Calculated properties

Calculations on substitutional Pt on the Cu site (PtCu) in Ag3Cu (P-6m2) (1 in 9) with r²SCAN yield an average distance from the dopant site to its 12 nearest neighbors of 2.778 Å and a relative variation of the volume per atom of 0.497 %. With r²SCAN, we obtain for substitutional Co on the Pt site (CoPt) (site 2 of 3) in FePt5 (C2/m) (1 in 40) (remark: doubtful: the cells may be in different spin or electronic states, so their differences needn't come from the stated change) an average distance from the dopant site to its 12 nearest neighbors of 2.741 Å and a relative variation of the volume per atom of -0.384 %. With r²SCAN, we obtain for substitutional Pb (PbMg) in hcp Mg (1 in 36) an average distance from the dopant site to its 12 nearest neighbors of 3.204 Å and a relative variation of the volume per atom of 0.694 %. Calculations on Sn substituting for In in AuAg2In (I-4m2) (1 in 8) with r²SCAN yield an average distance from the dopant site to its 12 nearest neighbors of 2.978 Å and a relative variation of the volume per atom of 0.371 %. Calculations on substitutional Ga on the Al site (GaAl) in τ-MnAl (P4/mmm) (1 in 16) with r²SCAN yield an average distance from the dopant site to its 12 nearest neighbors of 2.666 Å and a relative variation of the volume per atom of 0.067 %. Calculations on substitutional Cd on the Mg site (CdMg) (site 1 of 4) in Mg9In2Sn (P4/mmm) (1 in 36) with r²SCAN yield an average distance from the dopant site to its 12 nearest neighbors of 3.160 Å and a relative variation of the volume per atom of 0.050 %. Calculations on substitutional As on the Ni site (AsNi) in Ni3In (P63/mmc) (1 in 18) with r²SCAN (remark: doubtful: the result may have an error that comes from the set-up or the analysis) yield an average distance from the dopant site to its 12 nearest neighbors of 2.673 Å. With GGA-PBEsol, we obtain for substitutional As (AsIn) in body-centered tetragonal In (1 in 32) an average distance from the dopant site to its 12 nearest neighbors of 3.242 Å and a relative variation of the volume per atom of -0.834 %. Calculations on substitutional K on the Cs site (KCs) in Cs2SnF6 (Fm-3m) (25% K) with GGA-PBEsol yield an average distance from the dopant site to its 12 nearest neighbors of 3.296 Å and a relative variation of the volume per atom of 8.856 %. With r²SCAN, we obtain for substitutional Rh on the Ir site (Rh_Ir) in L10 VIr (1 in 16) (remark: doubtful: the cell, or its vacuum, may be too small for this result) an average distance from the dopant site to its 12 nearest neighbors of 2.696 Å. With r2SCAN+D3(BJ), we obtain for substitutional Ag on the Hg site (AgHg) in HgAlSCl (P3m1) (1 in 9) (remark: doubtful: a label or description may not fit the structure that was computed) an average distance from the dopant site to its 12 nearest neighbors of 3.642 Å. Calculations on Nb substituting for Pt (site 3 of 3) in Pt3Al (P4/mbm) (1 in 24) with r²SCAN (remark: doubtful: the cells may differ in a second way, such as a distortion that only some of them made, so their differences needn't come from the stated change) yield an average distance from the dopant site to its 12 nearest neighbors of 2.800 Å.